First-principles data

At the r2SCAN with HSE06 band edges level, LaSi on amorphous ZrO2 (remark: a learned potential made the glass; doubtful) shows an E$_F$ − E$_v$ at the interface of 4.37 eV.
At the r2SCAN+rVV10 level, a film of SnSe$_2$ (0001) [P$\bar{3}$m1] on BaO (100) [Fm$\bar{3}$m] shows a W$_{sep}$ of 0.446 J m⁻², a smallest cross-interface atomic separation of 3.43 Å and an interface dipole potential of 1.98 eV.
According to r2SCAN+rVV10, a film of MnO$_2$ (100) [P4$_2$/mnm] on SnF$_4$ (001) [I4/mmm] has a W$_{sep}$ of 0.739 J m⁻², a smallest cross-interface atomic separation of 1.86 Å and an interface dipole potential of -2.10 eV.
According to r2SCAN+rVV10 with HSE06 band edges, Al (110) [Fm$\bar{3}$m] on top of InGaP$_2$ (112) [P$\bar{4}$m2] [zincblende (110)] (remark: this method failed a lab check: a barrier's change between two metals on one substrate) has an E$_c$ − E$_F$ at the interface of 1.04 eV and an E$_F$ − E$_v$ at the interface of 0.741 eV.
According to r2SCAN+rVV10 with HSE06 band edges, AuSn$_4$ (010) [Ccce] on top of BaZrN$_2$ (001) [P4/nmm] (remark: this method failed a lab check: a barrier's change between two metals on one substrate) has an E$_c$ − E$_F$ at the interface of 1.63 eV and an E$_F$ − E$_v$ at the interface of 0.354 eV.
According to r2SCAN+rVV10, a film of Nb (110) [Im$\bar{3}$m] on Zr$_2$Ni (211) [I4/mcm] has a W$_{sep}$ of 4.03 J m⁻², a smallest cross-interface atomic separation of 2.53 Å and a work function difference (film minus the substrate) of 0.781 eV.
At the HSE06 + spin-orbit coupling level, the Al$_{0.1875}$Ga$_{0.8125}$N/In$_{0.0625}$Ga$_{0.9375}$N interface, pseudomorphic on Al$_{0.1875}$Ga$_{0.8125}$N(10$\bar{1}$0) (remark: this method failed a lab check: barrier for holes) shows a valence band offset of the first layer with respect to the second layer of -0.229 eV.
According to r2SCAN+rVV10 with HSE06 band edges, Ag (100) [Fm$\bar{3}$m] on top of Lu$_2$Si$_2$O$_7$ (110) [C2/m] (remark: this method failed a lab check: a barrier's change between two metals on one substrate) has an E$_c$ − E$_F$ at the interface of 2.28 eV and an E$_F$ − E$_v$ at the interface of 4.44 eV.
At the r2SCAN+rVV10 with HSE06 band edges level, 1L-SnO supported on Bi (0001) (remark: this method failed a lab check: a barrier's change between two contacts, against spectra) shows an E$_c$ − E$_F$ at the interface of 1.79 eV and an E$_F$ − E$_v$ at the interface of 2.20 eV.
At the r2SCAN+rVV10 with HSE06 band edges level, a film of MoO$_3$ (100) [Pnma] on AlP (110) [F$\bar{4}$3m] shows a valence band offset of the film with respect to the substrate of -2.02 eV and a conduction band offset of the film with respect to the substrate of -1.09 eV.
At the r2SCAN+rVV10 level, a film of BaTiO$_3$ (11$\bar{2}$0) [R3m] on BaTe$_2$ (112) [I4/mcm], lattice match 2 shows a W$_{sep}$ of 0.958 J m⁻², a smallest cross-interface atomic separation of 2.49 Å and an interface dipole potential of -0.175 eV.
At the r2SCAN+rVV10 with HSE06 band edges level, Mg (0001) [P6$_3$/mmc] on top of PdP$_2$O$_6$ (210) [Pmna] (remark: this method failed a lab check: a barrier's change between two metals on one substrate) shows an E$_c$ − E$_F$ at the interface of 2.44 eV and an E$_F$ − E$_v$ at the interface of 1.51 eV.